Simulation summary

r²SCAN gives NiCoAs [Amm2, No. 38] an elastic stiffness C11 of 195 GPa, an elastic stiffness C12 of 108 GPa, an elastic stiffness C13 of 121 GPa, an elastic stiffness C22 of 252 GPa, an elastic stiffness C23 of 140 GPa and an elastic stiffness C33 of 233 GPa.
r²SCAN predicts that Al5FeZr [P4/mmm, No. 123] has an elastic stiffness C11 of 228 GPa, an elastic stiffness C12 of 40.6 GPa, an elastic stiffness C13 of 54.5 GPa, an elastic stiffness C33 of 225 GPa, an elastic stiffness C44 of 81.2 GPa and an elastic stiffness C66 of 74.0 GPa.
r2SCAN+U predicts that FeMnBaF7 [C2/c, No. 15] has an elastic stiffness C44 of 23.9 GPa, an elastic stiffness C55 of 26.6 GPa, an elastic stiffness C66 of 24.1 GPa, an elastic stiffness C15 of -6.0 GPa, an elastic stiffness C25 of 0.0 GPa and an elastic stiffness C35 of 3.6 GPa.
r²SCAN predicts that GeIrTe [P21/c, No. 14] has an elastic stiffness C46 of -26.4 GPa.
r2SCAN+U predicts that PdNiMgF6 [P42nm, No. 102] has an elastic stiffness C11 of 127 GPa, an elastic stiffness C12 of 107 GPa, an elastic stiffness C13 of 82.5 GPa, an elastic stiffness C33 of 193 GPa, an elastic stiffness C44 of 32.9 GPa and an elastic stiffness C66 of 93.1 GPa.
r²SCAN gives K2GeF6 [P-3m1] an elastic stiffness C11 of 69.1 GPa, an elastic stiffness C12 of 24.0 GPa, an elastic stiffness C13 of 17.2 GPa, an elastic stiffness C33 of 55.0 GPa, an elastic stiffness C44 of 11.6 GPa and an elastic stiffness C14 of -4.5 GPa.
r²SCAN predicts that Y6N3SeS2 [C2/m, No. 12] has an elastic stiffness C44 of 102 GPa, an elastic stiffness C55 of 76.2 GPa, an elastic stiffness C66 of 70.3 GPa, an elastic stiffness C15 of 15.5 GPa, an elastic stiffness C25 of -5.9 GPa and an elastic stiffness C35 of -8.1 GPa.
r2SCAN+U predicts that ZnFeO(AsO4) [P212121] has an elastic stiffness C11 of 131 GPa, an elastic stiffness C12 of 33.2 GPa, an elastic stiffness C13 of 56.2 GPa, an elastic stiffness C22 of 84.2 GPa, an elastic stiffness C23 of 41.6 GPa and an elastic stiffness C33 of 204 GPa.
r2SCAN+rVV10 gives HfBaTe3 [Pnma, No. 62] an elastic stiffness C11 of 46.3 GPa, an elastic stiffness C12 of 27.4 GPa, an elastic stiffness C13 of 32.6 GPa, an elastic stiffness C22 of 77.5 GPa, an elastic stiffness C23 of 23.2 GPa and an elastic stiffness C33 of 68.0 GPa.
r²SCAN predicts that Ba7Ir12B12 [R-3m] has an elastic stiffness C11 of 163 GPa, an elastic stiffness C12 of 95.6 GPa, an elastic stiffness C13 of 76.7 GPa, an elastic stiffness C33 of 222 GPa, an elastic stiffness C44 of 63.2 GPa and an elastic stiffness C14 of 18.9 GPa.
r²SCAN gives ordered Sc0.125Al0.875N [Cm, No. 8] an elastic stiffness C11 of 311 GPa, an elastic stiffness C12 of 122 GPa, an elastic stiffness C13 of 121 GPa, an elastic stiffness C22 of 358 GPa, an elastic stiffness C23 of 139 GPa and an elastic stiffness C33 of 363 GPa.
r²SCAN gives AuV2S4 [Imm2] an elastic stiffness C11 of 130 GPa, an elastic stiffness C12 of 20.7 GPa, an elastic stiffness C13 of 18.2 GPa, an elastic stiffness C22 of 187 GPa, an elastic stiffness C23 of 16.1 GPa and an elastic stiffness C33 of 114 GPa.
r²SCAN gives Ir2Mg4B3 [C2/m, No. 12] an elastic stiffness C46 of 4.8 GPa.
r²SCAN gives Sr2Pd4InGa3 [P-4m2] an elastic stiffness C11 of 114 GPa, an elastic stiffness C12 of 57.5 GPa, an elastic stiffness C13 of 77.5 GPa, an elastic stiffness C33 of 104 GPa, an elastic stiffness C44 of 28.2 GPa and an elastic stiffness C66 of 12.8 GPa.
r²SCAN predicts that Y5Co2Rh [I4/mcm] has an elastic stiffness C11 of 102 GPa, an elastic stiffness C12 of 55.1 GPa, an elastic stiffness C13 of 57.6 GPa, an elastic stiffness C33 of 86.0 GPa, an elastic stiffness C44 of 7.8 GPa and an elastic stiffness C66 of 15.5 GPa.
r2SCAN+rVV10 predicts that ordered Hg0.75Cd0.25Te [Pmn21, No. 31] has an elastic stiffness C11 of 60.5 GPa, an elastic stiffness C12 of 37.0 GPa, an elastic stiffness C13 of 28.4 GPa, an elastic stiffness C22 of 60.2 GPa, an elastic stiffness C23 of 28.8 GPa and an elastic stiffness C33 of 72.7 GPa.
r²SCAN gives Mg2Sr13 [P-1, No. 2] an elastic stiffness C45 of 0.5 GPa, an elastic stiffness C46 of 2.1 GPa and an elastic stiffness C56 of -0.6 GPa.
r²SCAN predicts that ordered Ba1.5Sr3.5Ga2 [C2/m, No. 12] has an elastic stiffness C11 of 29.5 GPa, an elastic stiffness C12 of 15.1 GPa, an elastic stiffness C13 of 13.4 GPa, an elastic stiffness C22 of 32.7 GPa, an elastic stiffness C23 of 13.7 GPa and an elastic stiffness C33 of 24.4 GPa.
r²SCAN predicts that TaSr2N3 [C2/c, No. 15] has an elastic stiffness C46 of -6.0 GPa.
r²SCAN predicts that Ga2Au2HfBa [P-6m2, No. 187] has an elastic stiffness C11 of 175 GPa, an elastic stiffness C12 of 83.1 GPa, an elastic stiffness C13 of 32.9 GPa, an elastic stiffness C33 of 119 GPa and an elastic stiffness C44 of 27.6 GPa.
r2SCAN+rVV10 gives SnTeS4 [P2/m, No. 10] an elastic stiffness C46 of -4.2 GPa.
r²SCAN predicts that Zn5MgCa6 [Cmmm, No. 65] has an elastic stiffness C11 of 70.0 GPa, an elastic stiffness C12 of 8.5 GPa, an elastic stiffness C13 of 25.6 GPa, an elastic stiffness C22 of 69.6 GPa, an elastic stiffness C23 of 23.8 GPa and an elastic stiffness C33 of 51.7 GPa.
r2SCAN+rVV10 gives CoLaB [P4/nmm, No. 129] an elastic stiffness C11 of 195 GPa, an elastic stiffness C12 of 54.2 GPa, an elastic stiffness C13 of 28.7 GPa, an elastic stiffness C33 of 73.1 GPa, an elastic stiffness C44 of 22.9 GPa and an elastic stiffness C66 of 96.1 GPa.
r²SCAN gives Fe3CrP4 [Pm, No. 6] an elastic stiffness C46 of 11.4 GPa.